Calculated properties

compound; space group; case; functional; result
β-MoSi2; P6222, No. 180; +3% (0001) biaxial strain, out-of-plane dimension fixed; PBE; "mean distance to the nearest neighbour 2.591 Å; shortest distance from Si to its first shell of neighbours 2.585 Å; longest distance from Si to its first shell of neighbours 2.768 Å"
Gd5Ni6Ga11; Cmmm; -; PBE+U; magnetic moment 1.63 μB per atom